the magnesium antimonide Mg₂₀Sb₁₃ [P3̄] was studied in r2SCAN+rVV10 (remark: with most of the surface rearranged), where its elongation of the equilibrium shape equals 1, its flatness of the equilibrium shape equals 1.05, its mean surface energy of the equilibrium shape equals 0.63 J/m², its formation energy of a 5 nm particle equals -0.324 eV per atom and its sphericity of the equilibrium shape equals 0.93. Within r2SCAN, the yttrium ruthenium silicide Y₂Ru₃Si₃ [Pmmn] is found to have an elongation of the equilibrium shape of 1.01, a flatness of the equilibrium shape of 1.14, a share of the equilibrium shape on its main form of face of 38 %, a mean surface energy of the equilibrium shape of 1.68 J/m², a formation energy of a 5 nm particle of -0.550 eV per atom and a sphericity of the equilibrium shape of 0.95. Within r2SCAN+rVV10, Ag₂Te₂Se [R3̄m] (remark: with most of the surface rearranged) is found to have an elongation of the equilibrium shape of 1.2, a flatness of the equilibrium shape of 1.02, a share of the equilibrium shape on its main form of face of 26 %, a mean surface energy of the equilibrium shape of 0.41 J/m², a formation energy of a 5 nm particle of 0.080 eV per atom and a sphericity of the equilibrium shape of 0.93. the strontium niobium oxide Sr₆Nb₇O₂₁ [R3̄] was studied in r2SCAN, where its elongation of the equilibrium shape equals 1.01, its flatness of the equilibrium shape equals 1, its share of the equilibrium shape on its main form of face equals 41 %, its mean surface energy of the equilibrium shape equals 1.31 J/m², its formation energy of a 5 nm particle equals -2.983 eV per atom and its sphericity of the equilibrium shape equals 0.94. Within r2SCAN+rVV10, the potassium neodymium telluride K₂Nd₁₈Te₂₁ [C2/m] is found to have an elongation of the equilibrium shape of 1, a flatness of the equilibrium shape of 2.01, a share of the equilibrium shape on its main form of face of 41 %, a mean surface energy of the equilibrium shape of 0.45 J/m², a formation energy of a 5 nm particle of -1.534 eV per atom and a sphericity of the equilibrium shape of 0.78. Within r2SCAN, NaCl-type manganese mononitride is found to have an elongation of the equilibrium shape of 1, a flatness of the equilibrium shape of 1, a share of the equilibrium shape on its main form of face of 100 %, a mean surface energy of the equilibrium shape of 0.98 J/m² and a formation energy of a 5 nm particle of -0.504 eV per atom. Within r2SCAN+rVV10, mohite (dicopper tin trisulfide) is found to have an elongation of the equilibrium shape of 1.05, a flatness of the equilibrium shape of 1.04, a share of the equilibrium shape on its main form of face of 31 %, a mean surface energy of the equilibrium shape of 0.54 J/m², a formation energy of a 5 nm particle of -0.339 eV per atom and a sphericity of the equilibrium shape of 0.92. Bi₆LaSbS₁₂ [P2₁/m] was studied in r2SCAN+rVV10, where its elongation of the equilibrium shape equals 1.38, its flatness of the equilibrium shape equals 1.19, its share of the equilibrium shape on its main form of face equals 24 %, its mean surface energy of the equilibrium shape equals 0.42 J/m², its formation energy of a 5 nm particle equals -0.595 eV per atom and its sphericity of the equilibrium shape equals 0.88. Within r2SCAN, the barium gadolinium oxide BaGdO₃ [R3̄c] (remark: with most of the surface rearranged) is found to have an elongation of the equilibrium shape of 1, a flatness of the equilibrium shape of 1, a share of the equilibrium shape on its main form of face of 40 %, a mean surface energy of the equilibrium shape of 0.61 J/m², a formation energy of a 5 nm particle of -2.858 eV per atom and a sphericity of the equilibrium shape of 0.95. Within r2SCAN, the gadolinium molybdenum oxide Gd₂MoO₆ [C2/c] is found to have an elongation of the equilibrium shape of 1.16, a flatness of the equilibrium shape of 1.05, a share of the equilibrium shape on its main form of face of 27 %, a mean surface energy of the equilibrium shape of 0.94 J/m², a formation energy of a 5 nm particle of -3.046 eV per atom and a sphericity of the equilibrium shape of 0.92. the lithium tantalum selenide Li₅Ta₆Se₁₂ [Pnnm] was studied in r2SCAN (remark: with most of the surface rearranged), where its elongation of the equilibrium shape equals 1.01, its flatness of the equilibrium shape equals 1.82, its share of the equilibrium shape on its main form of face equals 37 %, its mean surface energy of the equilibrium shape equals 0.75 J/m², its formation energy of a 5 nm particle equals -1.021 eV per atom and its sphericity of the equilibrium shape equals 0.88. Within r2SCAN+rVV10, Sn3Te [P4/mmm] is found to have an elongation of the equilibrium shape of 1.02, a flatness of the equilibrium shape of 1, a mean surface energy of the equilibrium shape of 0.49 J/m², a formation energy of a 5 nm particle of 0.041 eV per atom, a sphericity of the equilibrium shape of 0.93 and a share of the equilibrium shape on {001} of 17 %. Within r2SCAN+rVV10, the cesium bromide Cs₁₈Br₁₉ [P2/m] is found to have an elongation of the equilibrium shape of 1.02, a flatness of the equilibrium shape of 1.11, a share of the equilibrium shape on its main form of face of 45 %, a mean surface energy of the equilibrium shape of 0.25 J/m², a formation energy of a 5 nm particle of -1.916 eV per atom and a sphericity of the equilibrium shape of 0.84. Within r2SCAN+rVV10, the barium gallium oxide Ba₁₂Ga₃O₄ [Im3̄] is found to have an elongation of the equilibrium shape of 1, a flatness of the equilibrium shape of 1, a mean surface energy of the equilibrium shape of 0.49 J/m² and a formation energy of a 5 nm particle of -1.211 eV per atom. Within r2SCAN, pyroxene-type GaBiO₃ is found to have an elongation of the equilibrium shape of 1.1, a flatness of the equilibrium shape of 1.03, a share of the equilibrium shape on its main form of face of 26 %, a mean surface energy of the equilibrium shape of 0.65 J/m², a formation energy of a 5 nm particle of -1.610 eV per atom and a sphericity of the equilibrium shape of 0.89. Pr₂O₂CN₂ [P3̄m1] was studied in r2SCAN, where its elongation of the equilibrium shape equals 1.41, its flatness of the equilibrium shape equals 1, its share of the equilibrium shape on its main form of face equals 92 %, its mean surface energy of the equilibrium shape equals 0.69 J/m², its formation energy of a 5 nm particle equals -2.130 eV per atom and its sphericity of the equilibrium shape equals 0.82. Cu₁₂Ni₄Tb₇CsSi₁₄Sb₂ [P4mm] was studied in r2SCAN, where its elongation of the equilibrium shape equals 1, its flatness of the equilibrium shape equals 5, its share of the equilibrium shape on its main form of face equals 73 %, its mean surface energy of the equilibrium shape equals 0.61 J/m², its formation energy of a 5 nm particle equals -0.526 eV per atom and its sphericity of the equilibrium shape equals 0.62. the lutetium yttrium carbide Lu₂YC [R3̄m] was studied in r2SCAN+D4, where its elongation of the equilibrium shape equals 1, its flatness of the equilibrium shape equals 1.16, its mean surface energy of the equilibrium shape equals 1.19 J/m² and its formation energy of a 5 nm particle equals -0.125 eV per atom. the lithium calcium tungsten oxide Li₄CaW₃O₁₂ [P2/c] was studied in r2SCAN, where its elongation of the equilibrium shape equals 1.05, its flatness of the equilibrium shape equals 1.26, its share of the equilibrium shape on its main form of face equals 35 %, its mean surface energy of the equilibrium shape equals 0.52 J/m², its formation energy of a 5 nm particle equals -2.496 eV per atom and its sphericity of the equilibrium shape equals 0.88. Cs₂ZnInBi₂ intermetallic [P4̄m2] was studied in r2SCAN+rVV10, where its elongation of the equilibrium shape equals 1, its flatness of the equilibrium shape equals 1.99, its share of the equilibrium shape on its main form of face equals 48 %, its mean surface energy of the equilibrium shape equals 0.25 J/m² and its formation energy of a 5 nm particle equals -0.302 eV per atom. the bismuth tungsten oxide Bi₆WO₁₂ [R3̄] was studied in r2SCAN+rVV10, where its elongation of the equilibrium shape equals 1.42, its flatness of the equilibrium shape equals 1, its share of the equilibrium shape on its main form of face equals 33 %, its mean surface energy of the equilibrium shape equals 0.53 J/m², its formation energy of a 5 nm particle equals -1.528 eV per atom and its sphericity of the equilibrium shape equals 0.92. In₄As₃S [I4̄2m] was studied in r2SCAN+rVV10, where its elongation of the equilibrium shape equals 1.15, its flatness of the equilibrium shape equals 1, its share of the equilibrium shape on its main form of face equals 35 %, its mean surface energy of the equilibrium shape equals 0.45 J/m², its formation energy of a 5 nm particle equals -0.235 eV per atom and its sphericity of the equilibrium shape equals 0.95. Within r2SCAN+rVV10, Sc₂SiTe [R3̄m] is found to have an elongation of the equilibrium shape of 1, a flatness of the equilibrium shape of 1.03, a share of the equilibrium shape on its main form of face of 93 %, a mean surface energy of the equilibrium shape of 0.85 J/m², a formation energy of a 5 nm particle of -0.912 eV per atom and a sphericity of the equilibrium shape of 0.82. Within r2SCAN, the rubidium lanthanum palladium arsenide Rb₂LaPd₅As₂ [I4/mmm] is found to have an elongation of the equilibrium shape of 1, a flatness of the equilibrium shape of 6.16, a share of the equilibrium shape on its main form of face of 76 %, a mean surface energy of the equilibrium shape of 0.27 J/m² and a formation energy of a 5 nm particle of -0.584 eV per atom. Within r2SCAN, Sn₃Ca₂GeP₄ [C2/m] is found to have an elongation of the equilibrium shape of 1.09, a flatness of the equilibrium shape of 2.26, a share of the equilibrium shape on its main form of face of 54 %, a mean surface energy of the equilibrium shape of 0.26 J/m², a formation energy of a 5 nm particle of -0.494 eV per atom and a sphericity of the equilibrium shape of 0.76. Within r2SCAN+rVV10, the zirconium aluminum carbide ZrAl₈C₇ [R3̄m] is found to have an elongation of the equilibrium shape of 1, a flatness of the equilibrium shape of 1.25, a share of the equilibrium shape on its main form of face of 61 %, a mean surface energy of the equilibrium shape of 1.68 J/m², a formation energy of a 5 nm particle of -0.150 eV per atom and a sphericity of the equilibrium shape of 0.84. GaSiO₃ [P3̄1m] was studied in r2SCAN, where its elongation of the equilibrium shape equals 1.12, its flatness of the equilibrium shape equals 1, its share of the equilibrium shape on its main form of face equals 57 %, its mean surface energy of the equilibrium shape equals 1.26 J/m², its formation energy of a 5 nm particle equals -2.348 eV per atom and its sphericity of the equilibrium shape equals 0.95. Within r2SCAN, monoclinic barium bismuthate [C2/m] is found to have an elongation of the equilibrium shape of 1.08, a flatness of the equilibrium shape of 1.06, a share of the equilibrium shape on its main form of face of 19 %, a mean surface energy of the equilibrium shape of 0.65 J/m², a formation energy of a 5 nm particle of -1.910 eV per atom and a sphericity of the equilibrium shape of 0.95. MgSnBi₂ intermetallic [I4̄2d] was studied in r2SCAN+rVV10 (remark: with most of the surface rearranged), where its elongation of the equilibrium shape equals 1.11, its flatness of the equilibrium shape equals 1, its share of the equilibrium shape on its main form of face equals 35 %, its mean surface energy of the equilibrium shape equals 0.49 J/m², its formation energy of a 5 nm particle equals 0.113 eV per atom and its sphericity of the equilibrium shape equals 0.96. SbSe₂ [C2/m] was studied in r2SCAN+rVV10, where its elongation of the equilibrium shape equals 1.12, its flatness of the equilibrium shape equals 1.15, its share of the equilibrium shape on its main form of face equals 50 %, its mean surface energy of the equilibrium shape equals 0.30 J/m², its formation energy of a 5 nm particle equals -0.158 eV per atom and its sphericity of the equilibrium shape equals 0.88. the vanadium sulfide V₃S [I4̄2m] was studied in r2SCAN, where its elongation of the equilibrium shape equals 1.07, its flatness of the equilibrium shape equals 1, its share of the equilibrium shape on its main form of face equals 37 %, its mean surface energy of the equilibrium shape equals 1.97 J/m², its formation energy of a 5 nm particle equals -0.422 eV per atom and its sphericity of the equilibrium shape equals 0.95. NaTa12Nb4W5TeSe [Amm2] was studied in r2SCAN (remark: with most of the surface rearranged), where its elongation of the equilibrium shape equals 1.01, its flatness of the equilibrium shape equals 8.09, its share of the equilibrium shape on its main form of face equals 81 %, its mean surface energy of the equilibrium shape equals 0.62 J/m² and its sphericity of the equilibrium shape equals 0.49.